Q: What does HISS give for O vacancy with added N near the amorphous SiO2/amorphous InGaZnO4 interface (model 2) (0.5 Å from interface 2 on the amorphous InGaZnO4 side) (remark: one site in one model; the glass itself may hold the carrier; includes a wider rearrangement of the stack; an unsure charge correction; the same calculation in HSE06 missed its lab check)?
A: The transition level above valence band of amorphous InGaZnO4 (+5/+4) is 0.78 eV.

Q: What does TASK give for near-interface N_O in an a-Al2O3/a-InGaZnO4 stack (2.7 Å from interface 2 on the amorphous InGaZnO4 side) (remark: one site in one model; a metastable level in HSE06; the defect moves or rebonds away from this site; a nearby site is lower; a lower state of another sort isn't counted; includes a wider rearrangement of the stack; an unsure charge correction; the same calculation in HSE06 missed its lab check)?
A: The transition level above valence band of amorphous InGaZnO4 (+4/+3) is 1.13 eV.

Q: What does HISS give for near-interface Ga_Hf in an a-HfO2/a-InGaZnO4 stack (within a-HfO2, 2.0 Å beyond interface 2, first shell of 6 O) (remark: one site in one model; a metastable level in HSE06; involves a charge at which the stack's own anions bond to each other; not converged with the cell's size; the same calculation in HSE06 missed its lab check)?
A: The transition level above valence band of amorphous InGaZnO4 (+1/0) is 2.79 eV.